First-principles data

rVV10 run on HfZrS2Te2 (Cm), +1% biaxial strain in the (100) plane finished: calculated band gap = 0.00 eV
PBEsol0 run on NiRbAsF6 (P3) finished: calculated band gap = 6.10 eV
HSE06+D3(BJ) run on ZrSn2Se4Te2 (P3m1), -0.75% biaxial strain in the (0001) plane finished: calculated band gap = 0.00 eV
HSE06 run on EuLaPo2 (P4/mmm), +2.25% shear strain between [001] and [100] finished: calculated band gap = 0.00 eV
PBEsol+D3(BJ) run on zinc-blende HgSe (F-43m), -1.5% uniaxial strain along [111] finished: calculated band gap = 0.00 eV; vs experiment: unstrained HgSe (F-43m): band gap = 0.0 eV (zero-gap material)
DD-r²SCANH run on rocksalt zinc oxide, +1.5% uniaxial strain along [001], other dimensions held finished: calculated band gap = 3.04 eV; vs experiment: unstrained ZnO (P63mc): band gap = 3.35 eV (300 K)
PBEsol run on Al2AgLiTe2Se2 (C2) finished: calculated band gap = 1.35 eV
r2SCAN run on La2Pt4ZnAg3 (C222), +1% biaxial strain in the (100) plane finished: calculated band gap = 0.00 eV